formula & case & theory & remark & IR band intensity per simulation cell (electric field along the surface normal) [km/mol] \\
\hline
H-terminated Si(100)-(2×1) (one H per dimer atom) & band of the scissor of BH2 bonded to B (one mode per cell) at the reacting site after the step Si-H* + B2H6 → Si-B2H5* + H2, 1.2 nm² surface cell & PBEsol & not checked against measurements; the product may have lower forms & 4.0 \\